Computed values

| Crystal | Symmetry | Case | Method | Remark | Result |
|---|---|---|---|---|---|
| amorphous SiO2 slab with 4.1 Si-bound CH3 groups per nm² of surface | - | etch step (*O)3Si(CH3) + HF(g) + H2O(g) → (*O)2SiF(CH3) + *OH + H2O(g) (HF breaking the Si-O back bond, with H2O as the proton's relay), initial d(Si-O) = 1.61, 1.64, 1.66 Å and d(Si-C) = 1.84 Å at the reacting Si, 1.66 Å bond broken, cell area 1.45 nm² | r2SCAN+rVV10 | one patch of a glass that a learned potential made; one site of one small amorphous model | transition-state imaginary frequency ν‡ (lower limit) 343 cm⁻¹ |
| gas-phase DEA channel MoO2Cl2(py) + e⁻ → O⁻ + MoOCl2(py) | - | py: pyridine | B2GP-PLYP-D3(BJ)//ωB97X-D3(BJ) | not checked against measurements; a ground state's spin is unsure | thermodynamic threshold energy at 0 K 4.53 eV |
| the aqueous equilibrium [Fe(C2O4)2(H2O)2]⁻ + C2O4²⁻ ⇌ [Fe(C2O4)3]³⁻ + 2 H2O | - | ligand, in any protonation state: oxalate | ωB97M-V/C-PCM//B3LYP-D4 with no outer waters | the same calculation in ωB97M-V/SMD missed its lab check | log10 of the association constant at 25 °C 20.4 |
| breakdown of Ti(NH)Br3 already adsorbed on N/Ti-terminated TiN(100) into TiBr3* and NH* | - | - | RPBE//rev-vdW-DF2 | this method puts whole depositions too far uphill | reaction energy relative to isolated adsorbed species, without coadsorbate interactions 1.67 eV |
| low-density amorphous InGaZnO4 (4.75 g/cm³) | - | O atom (neighbours Ga at 1.93 Å (which has 5 O), In at 2.09 Å (5 O), In at 2.11 Å (6 O), In at 2.16 Å (6 O); 3.86 Å from the defect) at interstitial H (charge -1; as H on metal; nearest metals In at 1.9 Å, Zn at 1.9 Å, In at 2.3 Å, Ga at 3.1 Å and In at 3.3 Å) | r2SCAN ΔSCF | not checked against measurements; a learned potential made the glass; usually not the lowest form at this charge; includes a lasting rearrangement of the glass; without the cell's charged background, about 0.2 eV higher per unit of positive charge | O 1s core-level shift (CLS) from the mean O binding energy in the pristine film -0.69 eV |
| amorphous TiO2 surface with an OH density of 4.1 nm⁻² | - | H2 adsorbed on a full inhibitor layer of acetylacetone (enol) (bound by Hacac + OH* → C5H7O2* + H2O; 2.0 per nm²), 1.46 nm² supercell | ωB97M-V//r2SCAN+rVV10 | r2SCAN+rVV10 missed its lab check on layers' densities and losses; one patch of a glass that a learned potential made | molecular adsorption energy (negative if bound) -0.16 eV |
| orthorhombic Hf0.5Zr0.5O2 between W(001) electrodes | - | O atom (bonded to 1 Hf at 1.94 Å and 1 Zr at 2.11 Å with an angle of 152°; 4.1 Å into the orthorhombic Hf0.5Zr0.5O2 from the electrode's outer plane that the polarization points away from) in a stack | PBEsol ΔSCF on r2SCAN geometries | atoms' shifts narrowly missed their lab check; one small model of the interface; the shift's zero is unsure by a few tenths of an eV | O 1s binding energy shift with respect to the average peak position in orthorhombic Hf0.5Zr0.5O2 at 3–5.5 Å from the metal -1.22 eV; initial-state part of the O 1s shift (relative to the mean line 3 to 5.5 Å from the metal in the orthorhombic Hf0.5Zr0.5O2) -0.96 eV; final-state (screening) part of the O 1s shift (relative to the mean line 3 to 5.5 Å from the metal in the orthorhombic Hf0.5Zr0.5O2) -0.26 eV |
| In-Ga-Zn oxide (amorphous, 1:3:6 metal atomic ratio) | - | O atom (bonded to 1 Ga and 3 Zn; 3.03 Å from the defect) at interstitial H (charge -1; as a hydroxyl; nearest metals Zn at 2.4 Å, Zn at 2.4 Å, In at 2.6 Å, Zn at 2.7 Å and Zn at 2.7 Å) | r²SCAN | not checked against measurements; a learned potential made the glass; metals trap two of the electrons, and in HSE06 such forms are almost never as stable as charge +1; without the cell's charged background, about 0.2 eV higher per unit of positive charge; with the core hole its sign may differ | initial-state contribution to the O 1s binding energy shift from the average over O atoms in the defect-free film 0.04 eV; initial-state O 1s core-level binding energy shift relative to the same atom in the defect-free structure -0.17 eV |
| clean Ru(0001) | - | reaction Si(nPr)(OMe)3 → C6H15O3Si* + H* (by C-H scission; Si(nPr)(OMe)3 = trimethoxy(propyl)silane), 1.01 nm² supercell | r2SCAN+rVV10 | not checked against measurements | reaction energy with the products still adsorbed and the surface annealed, referenced to the separated reactants -2.33 eV |
| clean Pt(111) | - | reaction Ru(dmbd)(CO)3 → Ru(CO)3* + dmbd* (Ru(dmbd)(CO)3 = tricarbonyl(2,3-dimethylbutadiene)ruthenium), 1.07 nm² supercell | rev-vdW-DF2//r2SCAN+rVV10 | not checked against measurements; its electronic state is in doubt | E(adsorbed products) − E(separated reactants) -1.48 eV |
| adsorbed manganese cluster of 5 atoms on clean AlN(10-10) | - | adsorbed without reacting with the surface | rev-vdW-DF2 | the same calculation in r2SCAN+rVV10 missed its lab check | energy of the heaped or upright form less the flat-lying form 0.78 eV |
| ZrN (zirconium(III) nitride) | Fm-3m | O randomly substituted for N, concentration 6% on the nitrogen sublattice, 2.9 per 100 sites overall | r2SCAN on PBEsol geometries | - | rough proportion of the projected density of states (PDOS) at the Fermi energy due to zirconium 83 %; rough proportion of the projected density of states (PDOS) at the Fermi energy due to nitrogen 16 %; rough proportion of the projected density of states (PDOS) at the Fermi energy due to oxygen 1 % |
| OH* adlayer on TiSi(210) (Si termination, b < c < a) | - | surface cell area 0.97 nm² | optB88-vdW//rev-vdW-DF2 | not checked against measurements; the surface itself rearranges | E_f per adsorbate at 16.4 nm⁻² (average, referenced to H2O(g) and H2(g)) -0.97 eV |
| gaseous Ta(NH2)3 | - | name: triamidotantalum | B2GP-PLYP-D3(BJ)//ωB97X-D3(BJ) | - | relative electronic energy of the triplet (singlet = 0) 0.27 eV |
| bare Cu(111) | - | reaction Hf(OtBu)4 → Hf(OtBu)3* + OtBu* (Hf(OtBu)4 = tetrakis(tert-butoxo)hafnium) at a full inhibitor layer of 3-hexyne (bound by hexyne → C6H9* + ½ H2; 2.7 per nm²), 1.48 nm² cell, gas at 10 Pa | transition-state theory on rev-vdW-DF2//r2SCAN+rVV10 | not checked against measurements; a higher saddle may lie on the way; an unconfirmed saddle; with estimated vibrations | log10 of the first-order rate constant for reaction of the adsorbed species, in s⁻¹, at 250 °C -23.1 |
| TiSi2 (titanium disilicide) | Fddd | off-center N on the Si site, cell axes in order of increasing length a, b, c | RPBE + defect scattering theory | not checked against measurements | Δρ_0,avg/c in the dilute limit 28.0 μΩ cm per at.% |
| the aqueous cleavage of the Al-O bond of Al(OH)2(H2O)-OSi(OH)3 (a cluster model of a silicate of Al) by HF with H3O⁺ | - | 3 further explicit waters, etchant at 1 mol/L, its parts already together, a path on which the metal first binds the new group | PBE0-D3(BJ)/SMD//B3LYP-D4 | this method missed its lab check; includes the metal's uptake of water; the metal may hold too few waters; forms with a further bridge, which can be much lower, were left out | G(product complex) − G(separated reactants) at 25 °C -46.4 kJ mol⁻¹ |
| elementary step CH2CHCHC* + * → CHCHCHC* + H* on CoSi2(111) with Si termination | - | - | optB88-vdW//rev-vdW-DF2 | not checked against measurements | reaction energy relative to isolated adsorbed species, without coadsorbate interactions -0.04 eV |
| bixbyite In2O3 | Ia-3 | As on In's site, S6-symmetric In site, charge +2, no free-carrier scattering, 1e20 defects/cm³, 300 K, relaxation-time approximation | PBEsol (partly with r2SCAN force constants) + T-matrix and Boltzmann transport | the same calculation in r2SCAN missed its lab check on dopants that give free carriers; the defect's scattering is probably a little low | frequency below which phonons contribute 50% of κ_L 1.4 THz; phonon mean free path Λ corresponding to a normalized cumulative thermal conductivity of 50% 130 nm |
| one Li atom on free-standing monolayer 1H-MoS2 with one S vacancy in the upper face | - | - | HSE06+rVV10 on r2SCAN+rVV10 geometries | not checked against measurements; assumes that the spin changes freely | through-layer migration barrier for an atom landing on the upper face, relative to its landing site 4.69 eV; crossing barrier from the lower face to the upper face, with the landed adatom as initial state 4.62 eV |
| reaction MoI4(g) + 3 SiH3CH3(g) → MoSi2(s) + SiI4(g) + 9/2 H2(g) + 3 CH3(g) | - | - | RPBE//rev-vdW-DF2 | this method missed its lab check, putting depositions too far uphill | reaction energy without zero-point or thermal corrections 3.56 eV; reaction free energy at 200 °C with each gas at 1 bar 0.74 eV; reaction free energy at 300 °C with each gas at 1 bar 0.25 eV; reaction free energy at 400 °C with each gas at 1 bar -0.25 eV |
| Lu3Ge4 | Cmcm | structure optimized with r2SCAN, axes chosen so that c > b > a | r²SCAN | - | average Fermi velocity 6.25 ×10⁵ m/s |
| Ti_Mo+V_Se defect complex in free-standing 2H-MoSe2 single layer | - | - | r2SCAN+rVV10 | not checked against measurements | binding energy E_b (neutral defects, positive = bound) 0.33 eV |
| methylated silica glass (SiCOH) with three Si atoms per methyl group (simulation cell Si30C10O55H30) | - | one H2O molecule, guest in the most stable position of one cell, its centre 2.59 Å from the nearest atom of the empty glass, nearest guest–host pair H–O at 2.01 Å | PBE0-D3(BJ) on r2SCAN+rVV10 geometries | not checked against measurements; the glass is a bond-switching model | solution energy E_sol (gas-phase reference, negative = bound) -0.50 eV |
| monolayer SnSe in the SnS structure | - | relaxed from an initially polar configuration at a biaxial strain of +2% | r²SCAN | not checked against measurements | lattice period along the armchair axis 4.701 Å; zigzag lattice constant 4.241 Å; geometric thickness (between the outermost planes of atomic centers) 2.89 Å; off-centre shift of the cations in the armchair direction 0.514 Å; 2D in-plane polarisation 357 pC/m; mean effective charge of a metal cation over its polar off-centre shift 4.3 e |
| clean Si(001)-(2×1) with one subsurface C atom just below the reaction site | - | reaction SiH4(g) → SiH3* + H* (dissociative adsorption) at the two atoms of one dimer (bare Si and bare Si), 2.36 nm² surface cell | HSE06-D3(BJ)//r2SCAN+rVV10 | not checked against measurements | adsorption energy of the reactant before it reacts (negative values mean binding) -0.49 eV; reaction energy relative to the separated reactants -2.56 eV |
| gaseous chlorine trifluoride (ClF3) | - | Cl atom (bonded to 3 F), isolated molecule | r2SCAN+rVV10 | - | shortest Cl-F bond distance 1.61 Å; Cl-F bond length (max) 1.71 Å |
| electron-attachment-induced OH loss from gas-phase GeO(OH) giving GeO⁻ | - | - | r2SCAN-D4//ωB97X-D3(BJ) | not checked against measurements | thermodynamic threshold energy at 0 K 1.42 eV |
| substrate-free Hf0.5Zr0.5O2 film with a thickness of 8 cation layers, cut parallel to the (101) plane of the polar Pca21 crystal | - | polar axis along c, alternating Hf/Zr layers, 3 OH⁻ added to the positive face and 3 H⁺ to the negative face per 1×2 cell (74 Å²) | r2SCAN+rVV10 | not checked against measurements | ⟨d_M–O⟩ for μ_2-O at the negative polar surface 2.04 Å; avg. O Bader charge (bound to 2 cations, negative polar face) -1.30 e; ⟨d_M–O⟩ for μ_3-O at the negative polar surface 2.15 Å; avg. O Bader charge (bound to 3 cations, negative polar face) -1.32 e; mean distance from OH to its 2 neighboring cations at the surface with negative polarization charge 2.22 Å; average Bader charge q_B of OH bridging 2 cations on the negatively polarised face -0.71 e |
| W(100) with one W atom 3.1 Å below the surface replaced by Mo | - | - | r2SCAN+rVV10 on rescaled rev-vdW-DF2 geometries | the same calculation in rev-vdW-DF2 missed its lab check on pure metals | substitution energy of Mo for W relative to bulk Mo and bulk W -0.03 eV; segregation energy relative to the equivalent site 4.6 Å below the surface (negative if this site is favored) 0.02 eV |
| c-boron nitride | - | carbon-for-boron substitution, using elemental reference phases for the atomic chemical potentials | rev-vdW-DF2 with HSE06 band edges | not checked against measurements | formation energy (E_F = E_g/2) 4.38 eV; favored charge state for the Fermi level at the gap center 1 e |
| gas-phase protolysis ScCp3 + HCOOH → Sc(HCOO)Cp2 + CpH | - | - | transition-state theory with Eckart tunneling on PBE0-D3(BJ)//ωB97X-D3(BJ) | the same calculation in ωB97M-V missed its lab check on rates; overstated, as the saddle lies below the reactants | common logarithm of the high-pressure limiting rate coefficient in cm³ molecule⁻¹ s⁻¹ at 100 °C -9.4; common logarithm of the high-pressure limiting rate coefficient in cm³ molecule⁻¹ s⁻¹ at 200 °C -9.4; common logarithm of the high-pressure limiting rate coefficient in cm³ molecule⁻¹ s⁻¹ at 300 °C -9.6; common logarithm of the high-pressure limiting rate coefficient in cm³ molecule⁻¹ s⁻¹ at 400 °C -9.9 |